compound & case & theory & remark & Gibbs energy barrier at 80 °C (largest rise from the reactants or any minimum reached first) [kJ/mol] & log10 of the Eyring rate per bond in s⁻¹ (80 °C, 1 mol/L of etchant) & Gibbs energy barrier at 160 °C (largest rise from the reactants or any minimum reached first) [kJ/mol] & log10 of the Eyring rate per bond in s⁻¹ (160 °C, 1 mol/L of etchant) \\
\hline
aqueous cleavage of the Si-O bond of Si(OH)2-O in the ring Si(OH)2O(Si(OH)2O) (a cluster model of strained SiO2) by acid hydrolysis with H3O⁺ & 3 further explicit waters, etchant at 1 mol/L, associative path & ωB97M-V/SMD//B3LYP-D4 & this method missed its lab check; the change with temperature is unreliable; the vibrations don't confirm a saddle; probably too high, as the hydronium must stay beside the bond & 55.7 & 4.6 & 71.3 & 4.4 \\